| crystal | symmetry | case | functional | remark | result |
|---|---|---|---|---|---|
| MgGa2Se4 | I-4 | - | GGA-PBEsol | - | volume 24.9 Å³ per atom |
| Mg2Se4TeZn3 | Imm2, No. 44 | - | r²SCAN | - | static dielectric constant 8.6 |
| Br4Cu2Zn | P-42m, No. 111 | - | GFN1-xTB (tight binding) | - | shear modulus (Hill average) 9.01 GPa; Young's modulus (Hill average) 23.94 GPa; elastic constant C11 29.53 GPa; elastic constant C12 18.41 GPa; elastic constant C13 20.04 GPa |
| Cu2ScAlSe4 | I-42m | - | HSE | - | formation energy -0.99 eV per atom |
| B2Pt6Y | P6/mmm, No. 191 | on the lattice of CaPt6B2 | DFT-LDA | - | density of states within about 0.2 eV of the Fermi level 0.291 states/eV per atom |
| In4AlPAs4 | Imm2 | - | r²SCAN | - | formation energy -0.43 eV per atom |
| AlBiO3 | R-3c, No. 167 | - | rMS-RPBEl | - | volume 11.0 Å³ per atom |
| Mg2SnTe3 | Immm, No. 71 | - | DFT-LDA | without LO-TO splitting | highest zone-center phonon frequency 212 cm⁻¹ |